Task: estimate the RPA@r²SCAN result for Si2GeO6 [#8].
Answer: energy of mixing from GeO2 and SiO2 in the C2/m structure 22.19 meV/atom